First-principles data

Compound  Symmetry  System  Theory  Result
GeSb2Te4  -  isolated sheet, uniaxially strained in-plane by -0.5%, normal to a shortest lattice vector  PBEsol  energy relative to the unstrained structure 0.190 meV atom⁻¹; σ2D (uniaxial, tensile positive) -0.443 N/m
hexagonal Y3CF5  P-62m, No. 189  under 6 GPa pressure  GW (G₀W₀@PBE)  calculated min. direct gap 2.000 eV